r2SCAN gives BaCu4TiO(PO4)4 [P4/nmm] an electron effective mass of 6.40 m₀.
r2SCAN predicts that Fe2SnP [Pmmn] has a K0 of 92 GPa.
r²SCAN+rVV10 shifted to the HSE06 gap gives C9H10AgNO3 [P21] a direct optical absorption onset E_onset at 1 μm⁻¹ of 4.60 eV, a theoretical onset–gap separation (E_onset − E_gap) of 0.21 eV, a direct optical absorption onset E_onset at 10 μm⁻¹ of 4.77 eV, an α_direct at λ = 589 nm of 0.00 per μm and a η_max of an ideal 0.5 μm thick solar cell (direct transitions only) of 0.0 %.
r2SCAN gives Ta3Rh [Pm-3n] an elastic constant C11 of 477 GPa, an elastic constant C12 of 118 GPa and an elastic constant C44 of 88.9 GPa.
r²SCAN+rVV10 gives Sn3AsTeS [P21/m] an ε″ (interband, 0.5 eV) of 44, an ε″ (interband, 0.75 eV) of 11, an ε″ (interband, 1 eV) of 6.6, an ε″ (interband, 1.25 eV) of 8.4, an ε″ (interband, 1.5 eV) of 15 and an ε″ (interband, 2 eV) of 18.
r2SCAN predicts that Li3PmBi2 [P-3m1] has an average Bader charge of Li of 0.86 e, an average Bader charge of Pm of 1.57 e and an average Bader charge of Bi of -2.08 e.
r2SCAN predicts that HfCu2 [P6/mmm] has a shear modulus of elasticity of 55.1 GPa, an E-modulus of 146 GPa, a Poisson's ratio of 0.33, a mass density of 11.4 g/cc, a B of 138 GPa and a universal anisotropy of 0.18.
r²SCAN+rVV10 gives FrAs4O6I [P6/mmm] an electron effective mass of 0.41 m₀.
r2SCAN gives Eu2CdZn [P4/mmm] a mean atoms-in-molecules (AIM) basin volume for Eu of 23.1 Å3, a mean atoms-in-molecules (AIM) basin volume for Cd of 34.6 Å3 and a mean atoms-in-molecules (AIM) basin volume for Zn of 30.0 Å3.
r2SCAN gives FeCo [P-3m1] a net spin moment of 2.4 μB per atom. In experiments on FeCo (Pm-3m), the saturation moment per atom is 2.42 μB (ordered alloy).
r2SCAN gives Na4Al3Si3O12I [P-43n] a K/μ of 1.98, a longitudinal elastic wave velocity (vl) of 6.24 km/s, a shear wave velocity of 3.43 km/s, a Debye velocity of 3.82 km/s, a characteristic Debye temperature Θ of 452 K and a κL,min of 1.2 W/mK.
r²SCAN+rVV10 gives C14H14Cu2I2N4 [P-1] an elastic constant C45 of -0.8 GPa, an elastic constant C46 of 0.2 GPa and an elastic constant C56 of -1.2 GPa.
r2SCAN gives La2Rh4SnSb3 [P-4m2] a number of electrons in occupied 5s states per Sn atom of 1.3, a barycentre of the filled part of the Sn 5s band referenced to the Fermi energy of -7.92 eV, a number of electrons in occupied 5p states per Sn atom of 2.6, a barycentre of the filled part of the Sn 5p band referenced to the Fermi energy of -3.31 eV, a number of electrons in occupied 5s states per Sb atom of 1.5 and a barycentre of the filled part of the Sb 5s band referenced to the Fermi energy of -10.24 eV.
r2SCAN predicts that hcp Er has a real part of the dielectric function at 633 nm of 2.1 and an imaginary part of the dielectric constant at a wavelength of 633 nm of 18.
HSE06 gives K6HBr5 [C2/m] a theoretical VBM–CBM gap of 4.8 eV.
r2SCAN predicts that MgIn [Cm] has a ratio of absorption cross-section to particle volume for a small sphere suspended in water at wavelengths of 400 to 700 nm of 4.4 μm²/μm³ and a ratio of absorption cross-section to particle volume for a small sphere suspended in water at wavelengths of 700 to 1350 nm of 1.2 μm²/μm³.
r2SCAN gives SrScIn2 [P4/mmm] a reflectance dip wavelength of 460 nm and a dip reflectivity R_dip of 51 %.
r2SCAN gives Zr6IrSn [Pm-3] a number of electrons in occupied 4d states per Zr atom of 3.1, a barycentre of the filled part of the Zr 4d band referenced to the Fermi energy of -1.44 eV, a number of electrons in occupied 5d states per Ir atom of 7.9, a barycentre of the filled part of the Ir 5d band referenced to the Fermi energy of -2.50 eV, a number of electrons in occupied 5s states per Sn atom of 1.3 and a barycentre of the filled part of the Sn 5s band referenced to the Fermi energy of -8.18 eV.
r2SCAN gives Sn-119 Mossbauer data on MgIn3Sn4 [P4/mmm] a ⟨δ⟩ relative to CaSnO3 or SnO2 of 2.79 mm/s.
r2SCAN gives Y4C2O [Imma] an elastic constant C11 of 198 GPa, an elastic constant C12 of 38.8 GPa, an elastic constant C13 of 59.7 GPa, an elastic constant C22 of 186 GPa, an elastic constant C23 of 75.7 GPa and an elastic constant C33 of 180 GPa.
r2SCAN gives CrRhPd6 [P4/mmm] a μ_Cr of 3.42 μ_B and a μ_Rh of -1.08 μ_B.
r²SCAN+rVV10 shifted to the HSE06 gap gives Tl2BaS2 [R-3m] a long-wavelength index of refraction of 2.67, an optical permittivity ε_opt of 7.12, a 589 nm refractive index of 2.96, a birefringence Δn at long wavelengths of 0.024, a birefringence (λ = 589 nm) of 0.090 and a direct optical absorption onset E_onset at 1 μm⁻¹ of 2.65 eV.
GW (G₀W₀@r²SCAN) gives BaGa2O3S [Imm2] a theoretical smallest direct gap of 5.22 eV, a quasiparticle residue at the top of the valence band of 0.79, a renormalisation factor Z at the conduction-band minimum of 0.83, a theoretical fundamental gap including spin–orbit effects of 5.16 eV and a theoretical min. direct gap (incl. SOC) of 5.21 eV.
HSE06 gives NaCoScCl6 [P-31c] a theoretical smallest direct gap of 4.43 eV.